Simulation summary

Within rev-vdW-DF2, WMo2(010) surface (No. 69) (4.4-Å-thick slab) is found to have a DOS near EF (about ±0.2 eV) of 1.058 states/eV per atom.
IrPt4(001) surface (No. 87) (5.9-Å-thick slab) was studied in LDA, where its DOS near EF (about ±0.2 eV) equals 1.877 states/eV per atom.
Within LDA, the (001) surface of Sr2CuO4 (I4/mmm) (18.1 Å film) (remark: doubtful) is found to have a DOS near EF (about ±0.2 eV) of 0.365 states/eV per atom.
Within LDA, Ru(111) surface (No. 225) (6.6-Å-thick slab) is found to have a DOS near EF (about ±0.2 eV) of 0.999 states/eV per atom.
Within LDA, Ni2Cu3(100) surface (No. 12) (10.8-Å-thick slab) is found to have a DOS near EF (about ±0.2 eV) of 1.108 states/eV per atom.
Within r2SCAN+SOC, the (11-20) surface of Ag3In (P-6m2) (4.6 Å film) (remark: doubtful) is found to have a DOS near EF (about ±0.2 eV) of 0.435 states/eV per atom.
WC-type WN(11-20) surface (14.4-Å-thick slab) was studied in WC, where its DOS near EF (about ±0.2 eV) equals 0.519 states/eV per atom.
Pt(001) surface (15.7-Å-thick slab) was studied in WC, where its DOS near EF (about ±0.2 eV) equals 1.825 states/eV per atom.